First-principles data

With SOGGA11, we obtain for In$_{2}$TeMoO$_{8}$ (space group Cmmm) an E$_{form}$ of -1.16 eV/atom.
With r2SCAN, we obtain for InGa2AlP4 (space group Pm) an E$_{form}$ of -0.52 eV/atom.
With PBEsol, we obtain for Pb$_{3}$ZnSeTe$_{3}$ (space group Amm2) an E$_{form}$ of -0.34 eV/atom.
With vdW-DF3-opt1, we obtain for CaSn$_{4}$S$_{5}$ (space group Immm) (remark: doubtful: it includes the strain energy of another functional's geometry) an E$_{form}$ of -0.92 eV/atom.
Calculations on La3Ge (space group Pm-3m) with PET-MAD-S 1.6 (machine-learned potential) yield an E$_{form}$ of -0.39 eV/atom.
Calculations on Au$_{3}$In (space group Pm$\bar{3}$m) with SG4 yield an E$_{form}$ of -0.12 eV/atom.
With AM05, we obtain for MgAg$_{2}$GeS$_{4}$ (space group P$\bar{4}$2m) an E$_{form}$ of -0.49 eV/atom.
With r2SCAN, we obtain for TiNb2CN2 (space group P3m1) an E$_{form}$ of -1.04 eV/atom.
With PBEsol, we obtain for Ga$_{3}$Al$_{2}$N$_{3}$P$_{2}$ (space group R3m) an E$_{form}$ of -0.47 eV/atom.
With MACE-MPA-0 (machine-learned potential), we obtain for VMo$_{2}$S$_{4}$ (space group C2/m) (remark: not the ground state) an E$_{form}$ of -0.77 eV/atom.
With MS-PBEl, we obtain for BaMg$_{2}$Pt (space group R3m) (remark: doubtful: it includes the strain energy of another functional's geometry) an E$_{form}$ of -0.47 eV/atom.
With PET-MAD-S 1.6+D3(BJ) (machine-learned potential), we obtain for YHAt2 (space group P63/mmc) an E$_{form}$ of -1.28 eV/atom.
With MACE-MPA-0 (machine-learned potential), we obtain for PtSi$_{2}$ (space group Pnnm) an E$_{form}$ of -0.48 eV/atom.
Calculations on InGaPSb (space group P222$_{1}$) with r2SCAN yield an E$_{form}$ of -0.25 eV/atom.
Calculations on W$_{3}$Mo$_{3}$SnGe (space group R3) with HSE06 (remark: doubtful: it includes the strain energy of another functional's geometry) yield an E$_{form}$ of 0.13 eV/atom.
With PBEsol, we obtain for Ge5S2Se3 (space group R-3m) an E$_{form}$ of -0.25 eV/atom.